When C10H18N2O3 (space group P21) is calculated with r2SCAN+rVV10, the electron effective mass m* is 19.00 m_0.
When Ba3O (space group Cmme) is calculated with r2SCAN+rVV10, the ΔE_f is -1.38 eV per atom.
When Y2Zn5Al3 (space group Ibam) is calculated with r²SCAN, the V/N is 18.2 Å³ per atom.
We ran r²SCAN on ZrAl (space group Pbcm) and found that its average QTAIM atomic volume of Zr is 17.5 Å³ and its average QTAIM atomic volume of Al is 21.8 Å³.